Computed values

- AuAl2 (Fm-3m): RPBE on rescaled r2SCAN geometries (remark: not checked against measurements) bulk ballistic conductance per area at 300 K (along [1-21]) 0.728 ×10¹⁵ S/m²
- Re (P63/mmc): PBEsol + non-self-consistent spin-orbit coupling on rescaled r2SCAN geometries (remark: not checked against measurements) bulk ballistic conductance per area at 300 K (along [1-100]) 0.974 ×10¹⁵ S/m²
- Ni2Al3 (P-3m1): RPBE on rescaled r2SCAN geometries (remark: not checked against measurements) bulk ballistic conductance per area at 300 K (along [1-100]) 0.584 ×10¹⁵ S/m²
- OsSi (osmium monosilicide) (Pm-3m): PBEsol + non-self-consistent spin-orbit coupling on rescaled r2SCAN geometries (remark: not checked against measurements) bulk ballistic conductance per area at 300 K (along [011]) 0.342 ×10¹⁵ S/m²
- HfN (hafnium(III) nitride) (Fm-3m): DFT-r2SCAN (remark: not checked against measurements) bulk ballistic conductance per area at 300 K (along [011]) 1.15 ×10¹⁵ S/m²
- Pt2Al3 (P-3m1): PBEsol on rescaled r2SCAN geometries (remark: not checked against measurements) bulk ballistic conductance per area at 300 K (along [0001]) 0.330 ×10¹⁵ S/m²
- W2N (ditungsten nitride) (I4_1/amd): PBEsol on rescaled r2SCAN geometries (remark: not checked against measurements) bulk ballistic conductance per area at 300 K (along [010]) 0.917 ×10¹⁵ S/m²